Calculations on the (100) surface of Mg6AuZn (I4/mmm) (9.1 Å film) with PBEsol yield a surface energy of 0.81 J m-2.

With HSE06, we obtain for the (110) surface of Cu7Al3 (C2/m) (14.3 Å film) (remark: doubtful: it includes the strain energy of another functional's geometry) a surface energy of 1.55 J m-2.

With MS-B86bl, we obtain for Au5Ag4Ge (P4/mmm) a calculated energy gap of 0.00 eV.

With PET-MAD-S 1.6 (machine-learned potential), we obtain for Ga2Al3PAs4 (Imm2) a GH of 41.29 GPa, a Young's modulus E in the Hill approximation of 103.2 GPa, a ν_VRH of 0.250, an empirically predicted hardness HV of 6.235 GPa, a polycrystalline longitudinal sound velocity of 5.502 km s⁻¹ and an isotropic aggregate VS of 3.177 km s⁻¹.